Calculated properties

When a (100) slab of monoclinic magnesium hafnium titanium nitride Mg3Hf2TiN6 (C2/m, #12) (d_slab = 6.6 Å) is calculated with r2SCAN meta-GGA, the electron affinity χ is 2.9 eV. When the (010) surface of Bi2SSe2 (Pnma) (8.1 Å film) is calculated with r²SCAN+D3(BJ)-ATM (remark: doubtful: it includes the strain energy of another functional's geometry), the surface energy γ is 0.4 J/m2. When a (010) slab of orthorhombic lanthanum chromium sulfide LaCrS3 (Pnma, #62) (d_slab = 7.5 Å) is calculated with AM05 (remark: doubtful: it includes the strain energy of another functional's geometry), the surface energy γ is 0.9 J/m2. When Ti3Ir2Ge3 (P-62m) is calculated with r2SCAN meta-GGA, the DOS within ~0.4 eV of EF is 0.578 states/eV per atom. When a (100) slab of tetragonal Rb4OBr2 (I4/mmm, #139) (d_slab = 5.4 Å) is calculated with HSE06 hybrid DFT, the E_vac − E_VBM is 3.1 eV. We ran BEEF-vdW on the (100) surface of Ti2RuCoSi2 (Pmn21) (3.8 Å film) and found that its electron work function is 4.3 eV. We ran DFT (PBEsol) on cubic cesium sodium vanadium chloride Cs2NaVCl6 (Fm-3m, #225) and found that its DOS within ~0.4 eV of EF is 0.409 states/eV per atom, its spin polarization near the Fermi level is 100 % and its maximum local spin moment is 1.772 μ_B. We ran DFT (PBEsol) on Y_La in orthorhombic La-Ga compound LaGa2 (Cmmm, #65) (12.5% Y doping, -2.4% biaxial strain in the (11-20) plane) and found that its DOS within ~0.4 eV of EF is 0.585 states/eV per atom. We ran PET-MAD-S 1.6 (machine-learned potential) on Al3BN2P2 (P3m1) and found that its modulus of rigidity (Hill average) is 82.31 GPa, its polycrystalline Young's modulus (Hill) is 206.8 GPa, its c11 is 246.4 GPa, its c12 is 67.38 GPa, its c13 is 83.19 GPa and its c33 is 325.5 GPa. We ran DFT (PBEsol) on neutral V_O (site 3 of 3) in monoclinic iron(II) pyrophosphate (C2/m, #12) (33-atom supercell, elemental reference states) and found that its defect formation energy is 3.4 eV. When a (10-10) slab of trigonal AlSiO3 (P-31m, #162) (d_slab = 8.2 Å) is calculated with vdW-DF3-opt2, the calculated band gap is 3.6 eV. When rhombohedral yttrium nitride Y3N2 (R-3m, #166) is calculated with HSE03, the calculated band gap is 0.0 eV. We ran HSE06 hybrid DFT on a (110) slab of monoclinic scandium nickel gallium germanide Sc4Ni2GaGe4 (C2/m, #12) (d_slab = 7.6 Å) and found that its calculated band gap is 0.0 eV. We ran r2SCAN meta-GGA on a (010) slab of monoclinic Zr-Ir-Zn compound Zr2IrZn (P21/m, #11) (d_slab = 6.5 Å) and found that its DOS within ~0.2 eV of EF is 0.702 states/eV per atom. When Pb_V in rutile vanadium(IV) oxide (1 out of 8) is calculated with DFT (PBEsol), the DOS within ~0.4 eV of EF is 0.489 states/eV per atom, the spin polarization near the Fermi level is 53.88 %, the net magnetic moment of the simulation cell (spin only) is 6.275 μ_B and the maximum local spin moment is 0.929 μ_B. We ran r2SCAN meta-GGA on tetragonal Sc-Pd-Zn compound ScPd5Zn4 (P4/mmm, #123) and found that its DOS within ~0.2 eV of EF is 0.316 states/eV per atom.